{"formula": "BeScTa2N4", "sg": "P2/m", "case": "no spin", "xc": "DFT-r2SCAN", "density [g/cm³]": 9.64, "cohesive energy [eV/atom]": 6.83, "states at Fermi level [per eV per atom]": 0.281}
{"formula": "intermetallic Zr2Ta4Ni6Al", "sg": "R-3m", "xc": "DFT-r2SCAN", "density [g/cm³]": 11.41, "energy above competing phases [meV/atom]": 44, "cohesive energy [eV/atom]": 6.12, "states at Fermi level [per eV per atom]": 0.82}
{"formula": "intermetallic Sc3Co2Al", "sg": "Fd-3m", "xc": "DFT-r2SCAN", "density [g/cm³]": 4.57, "energy above competing phases [meV/atom]": 96, "cohesive energy [eV/atom]": 4.48, "states at Fermi level [per eV per atom]": 0.79}
{"formula": "ordered Sn0.5Ge0.5F3", "sg": "P1", "xc": "r2SCAN+rVV10", "density [g/cm³]": 4.96, "cohesive energy [eV/atom]": 4.23}
{"formula": "Sr4YAlO6Cl2", "sg": "Pmma", "xc": "r2SCAN+rVV10", "density [g/cm³]": 4.57, "cohesive energy [eV/atom]": 5.79}
{"formula": "lanthanum platinum germanide (La2PtGe)", "sg": "P21/m", "xc": "DFT-r2SCAN", "density [g/cm³]": 8.46, "energy above competing phases [meV/atom]": 36, "cohesive energy [eV/atom]": 5.45, "states at Fermi level [per eV per atom]": 0.31}
{"formula": "intermetallic Ta5IrGa2", "sg": "I4/mcm", "xc": "DFT-r2SCAN", "density [g/cm³]": 15.20, "energy above competing phases [meV/atom]": 124, "cohesive energy [eV/atom]": 6.90, "states at Fermi level [per eV per atom]": 0.76}
{"formula": "Sr15LaTa7TcO24N8", "sg": "P1", "xc": "r2SCANh", "density [g/cm³]": 6.73, "energy above competing phases [meV/atom]": 56}